r2SCAN meta-GGA gives the (010) surface plane of NpPt (space group Cmcm) (5.1 Å film) (remark: doubtful: the cells may be in different spin or electronic states, so their differences needn't come from the stated change) a work function of 3.03 eV. HSE06 hybrid DFT gives the (100) surface of Au2Ag (space group Cmcm) (10.2 Å film) (remark: doubtful) a work function of 4.60 eV. r2SCAN+D3(BJ)-ATM gives the (101) surface of Mg4GaSn (space group P4/mmm) (7.6 Å film) a work function of 3.84 eV. r2SCAN+rVV10 gives F_O (next to 4 Sn) in a sheet of Sn3CuO4 (1 in 16) (remark: doubtful) a work function of 4.45 eV. HSE06 hybrid DFT predicts that the (0001) surface plane of Mg2PdAl (space group P63/mmc) (4.3 Å film) (remark: doubtful) has a work function of 2.65 eV. v2-sregTM predicts that the (11-20) surface plane of YCuP (space group P-6m2) (9.7 Å film) has a work function of 3.73 eV. HSEsol gives the (100) surface of Ir2CoNi (space group I-4m2) (7.2 Å film) (remark: doubtful) a work function of 5.02 eV. vdW-DF3-opt2 gives a (100) slab of BaCaZn (about 14 Å thick (on the ordered crystal's own axes), with Mg for the outermost Ca) a work function of 3.02 eV. HISS gives the (101) surface plane of D1a WNi4 (9.0 Å film) a work function of 4.70 eV. BEEF-vdW predicts that the (001) surface of MnSbTe (space group P21/c) (11.8 Å film) has a work function of 4.76 eV. r2SCAN meta-GGA gives the (110) surface plane of TaPt (space group Cmcm) (8.1 Å film) a work function of 4.26 eV. MS-B86bl predicts that a freestanding sheet of ordered Ge0.4Si0.6C (space group Imm2) (1 layer) (remark: doubtful) has a work function of 4.50 eV. r2SCAN+D3(BJ) gives the (100) surface plane of NbVB (space group I4/mmm) (6.6 Å film) a work function of 3.86 eV. DFT (PBEsol) predicts that the (100) surface plane of Ti4CoCu3 (space group I4mm) (4.3 Å film) has a work function of 4.16 eV. DFT (PBEsol) gives a (110) film of Au4Si (about 8 Å thick, with Ag for the outermost Au) a work function of 4.04 eV. HSE06 hybrid DFT predicts that a (101) slab of Pt3Ga (about 9 Å thick) has a work function of 5.12 eV.